First-principles data

When a Mn_i center in diamond-cubic germanium (at the measured lattice, charge +2, spin 5/2, about Td symmetry) is calculated with DD-PBE0 on HSE06 geometries, the integrated spin density summed over all Ge sites is 0.95 electrons and the integrated spin density summed over all Mn sites is 4.05 electrons. We ran DD-PBE0 on HSE06 geometries on the V_O–Ge_Y pair in C-type yttrium oxide (charge -2, spin 1/2, on the Y site with 6 O at a mean 2.28 Å, about C1 symmetry) and found that its integrated spin density summed over all Ge sites is 0.62 electrons, its integrated spin density summed over all O sites is 0.23 electrons and its integrated spin density summed over all Y sites is 0.14 electrons. When a Ge_Hf center in hafnon (hafnium silicate) (charge +1, spin 1/2, about C1 symmetry) is calculated with r²SCAN on HSE06 geometries, the integrated spin density summed over all Ge sites is 0.00 electrons, the integrated spin density summed over all Hf sites is -0.02 electrons, the integrated spin density summed over all O sites is 1.03 electrons and the integrated spin density summed over all Si sites is -0.02 electrons.